{"compound": "a Si dangling bond (backed by three N) with As in place of the Si near the interface of SiO2 on Si3N4", "system": "2.0 Å into the amorphous Si3N4 from interface 1", "method": "r2SCAN", "remark": "one site in one model; the glass itself may hold the carrier; the defect moves or rebonds away from this site; the same calculation in HSE06 missed its lab check", "Fermi level above the amorphous Si3N4 VBM at which charge states 0 and -2 have equal formation energy [eV]": 3.11}